DFT results

According to r²SCAN, La2Zn4Ga3Si (P-4m2) has an interband ε2 averaged over 800–2500 nm of 42.
At the r²SCAN level, CaRhSb2 (P4/nmm, no. 129) shows a lightness in the CIE L*a*b* color space of 82, a CIE a* of -5, a yellowness (b*) of 14 and a C* value in CIELAB color space of 14.
At the r²SCAN shifted to the HSE06 gap level, K2TiO2S (C2/c, no. 15) shows a threshold energy for direct absorption of 1 per micrometer of 4.28 eV, a computed offset of the absorption onset above the band gap of 0.44 eV, a threshold energy for direct absorption of 10 per micrometer of 4.48 eV, an α_direct at λ = 589 nm of 0.00 per μm and a limiting efficiency of a 0.5-micrometre-thick solar cell based on the direct absorption spectrum of 0.0 %.
At the r²SCAN level, Sr3GeO5 (P-43m, no. 215) shows a dNN(Ge–O) of 1.75 Å and a dNN(Sr–O) of 2.53 Å.